We ran r2SCAN+rVV10 on aluminum replacing silicon (AlSi) (site 7 of 8) in RuCoNi$_{6}$Si$_{8}$ [Pm, no. 6] (substitution level 1/16) and found that its energy of substitution is 0.12 eV.

We ran MACE-MPA-0 (machine-learned potential) on Cu substituting for Cd in Ca2CdAsSb [Cmc21] (1 in 6) and found that its energy of substitution is 0.41 eV.

We ran r2SCAN on Nb substituting for V (next to 4 Al and 8 V) in V5Al3 [C2/m] (1 in 20) and found that its energy of substitution is 0.14 eV.

We ran BEEF-vdW on lead replacing tin (PbSn) (site 2 of 3) in Ca$_{2}$RhIr$_{3}$Sn$_{4}$ [C222, no. 21] (substitution level 1/12) (remark: doubtful: it includes the strain energy of another functional's geometry) and found that its energy of substitution is 1.06 eV.

We ran optB88-vdW on oxygen replacing nitrogen (ON) (next to 3 Mg and 3 Mo) in ordered Mg$_{0.5}$Zn$_{0.5}$MoN$_{2}$ [P$\bar{3}$m1, no. 164] (substitution level 1/16) (remark: doubtful: it includes the strain energy of another functional's geometry) and found that its energy of substitution is -1.30 eV.

When germanium replacing bismuth (GeBi) in a sheet of SiBiTe$_{3}$ (substitution level 1/6) is calculated with LDA (remark: doubtful: it includes the strain energy of another functional's geometry), the energy of substitution is 0.76 eV.

We ran BEEF-vdW on antimony replacing tin (SbSn) in SnGe$_{11}$ [R3, no. 146] (substitution level 1/4) (remark: doubtful: it includes the strain energy of another functional's geometry) and found that its energy of substitution is 0.39 eV.

When gold replacing copper (AuCu) in NiCu$_{2}$Al$_{3}$ [P4/mmm, no. 123] (substitution level 1/8) is calculated with r2SCAN, the energy of substitution is 0.07 eV.

When cadmium replacing zinc (CdZn) in ZnInAsSe [R3m, no. 160] (substitution level 1/7) is calculated with HSE06 (remark: doubtful: it includes the strain energy of another functional's geometry), the energy of substitution is 0.08 eV.

When Cd substituting for Bi in Pt5InBi [P4/mmm] (1 in 4) is calculated with r2SCAN, the energy of substitution is 0.12 eV.

When arsenic replacing phosphorus (AsP) in Cd$_{3}$PI$_{3}$ [Pm, no. 6] (substitution level 1/4) is calculated with PET-OMat-S (machine-learned potential), the energy of substitution is -0.03 eV.

We ran PBEsol on arsenic replacing sulfur (AsS) in a sheet of HfS$_{2}$ (substitution level 1/24) (remark: doubtful) and found that its energy of substitution is 2.90 eV.

We ran SevenNet-l3i5 (machine-learned potential) on nitrogen replacing sulfur (NS) (5-fold site) in ordered Sn$_{0.25}$Ge$_{0.75}$S$_{0.5}$Te$_{0.5}$ [Pm, no. 6] (substitution level 1/8) and found that its energy of substitution is 1.64 eV.

We ran vdW-DF2 on gold replacing germanium (AuGe) in Sr$_{2}$GeAsSb [P$\bar{1}$, no. 2] (substitution level 1/6) (remark: doubtful: it includes the strain energy of another functional's geometry) and found that its energy of substitution is -0.61 eV.

When antimony replacing iron (SbFe) in Li$_{2}$FeSiO$_{4}$ [Pmn2$_{1}$, no. 31] (substitution level 1/4) is calculated with optB88-vdW (remark: doubtful: it includes the strain energy of another functional's geometry), the energy of substitution is 2.45 eV.

When bismuth replacing arsenic (BiAs) in ordered MgSiP$_{1.5}$As$_{0.5}$ [C2, no. 5] (substitution level 1/8) is calculated with r2SCAN+D3(BJ) (remark: doubtful: it includes the strain energy of another functional's geometry), the energy of substitution is 1.54 eV.

When silicon replacing oxygen (SiO) (next to 2 Mg and 2 Ti) in karrooite (MgTi$_{2}$O$_{5}$) (substitution level 1/30) is calculated with PBEsol, the energy of substitution is 10.34 eV.

We ran PBEsol on lanthanum replacing calcium (LaCa) in Ca$_{2}$RuIr$_{3}$Si$_{4}$ [P$\bar{4}$m2, no. 115] (substitution level 1/8) and found that its energy of substitution is -0.71 eV.

We ran PET-OMAD-S (machine-learned potential) on zinc replacing molybdenum (ZnMo) in A15 Mo$_{3}$Ir (substitution level 1/24) and found that its energy of substitution is 0.45 eV.

When zinc replacing manganese (ZnMn) in HMnOCl [Cmc2$_{1}$, no. 36] (substitution level 1/8) is calculated with r2SCAN+rVV10 (remark: doubtful: it includes the strain energy of another functional's geometry), the energy of substitution is 0.87 eV.

We ran r2SCAN on copper replacing silver (CuAg) in YAgIn$_{5}$ [P4/mmm, no. 123] (substitution level 1/4) and found that its energy of substitution is -0.03 eV.

When lutetium replacing scandium (LuSc) in ScTi$_{3}$ [P6$_{3}$/mmc, no. 194] (substitution level 1/6) is calculated with PBEsol, the energy of substitution is 0.26 eV.

We ran MACE-MPA-0+D3(BJ) (machine-learned potential) on Na substituting for Ga (site 1 of 2) in GaSe [P-6m2] (1 in 16) and found that its energy of substitution is 0.69 eV.

We ran OFR2 on cadmium replacing indium (CdIn) (site 1 of 2) in ordered In$_{0.5}$Ga$_{0.5}$Se$_{0.25}$Te$_{0.75}$ [P3m1, no. 156] (substitution level 1/8) (remark: doubtful: it includes the strain energy of another functional's geometry) and found that its energy of substitution is 0.70 eV.

When Zr substituting for Ti in TiSn3S2Se6 [P3m1] (1 in 4) is calculated with r2SCAN+D3(BJ), the energy of substitution is -1.01 eV.

We ran r2SCAN+SOC on zirconium replacing hafnium (ZrHf) in Hf$_{2}$Pd$_{9}$Sn [P4/mmm, no. 123] (substitution level 1/4) (remark: doubtful: it includes the strain energy of another functional's geometry) and found that its energy of substitution is 0.17 eV.

When nitrogen replacing carbon (NC) (site 1 of 2) in ZrTi$_{5}$C$_{6}$ [C2/m, no. 12] (substitution level 1/18) is calculated with HSE06, the energy of substitution is -2.14 eV.

We ran r2SCAN on silver replacing magnesium (AgMg) (site 2 of 2) in ordered Mg$_{0.75}$Hg$_{0.25}$S [Pmn2$_{1}$, no. 31] (substitution level 1/12) and found that its energy of substitution is 4.18 eV.

We ran HSE06 on Hg substituting for In in InCrO2 [R-3m] (1 in 7) and found that its energy of substitution is 1.28 eV.

When zinc replacing silver (ZnAg) (site 1 of 2) in Ag$_{3}$PSe$_{4}$ [I$\bar{4}$2m, no. 121] (substitution level 1/12) is calculated with HSE06 (remark: doubtful: it includes the strain energy of another functional's geometry), the energy of substitution is 0.29 eV.

We ran HSE06 on lutetium replacing platinum (LuPt) in A15 Nb$_{3}$Pt [Pm$\bar{3}$n, no. 223] (substitution level 1/8) and found that its energy of substitution is 3.39 eV.

When silicon replacing germanium (SiGe) in Ca$_{3}$Ru$_{4}$Ge$_{4}$ [I$\bar{4}$3m, no. 217] (substitution level 1/12) is calculated with r2SCAN+SOC (remark: doubtful: it includes the strain energy of another functional's geometry), the energy of substitution is -0.44 eV.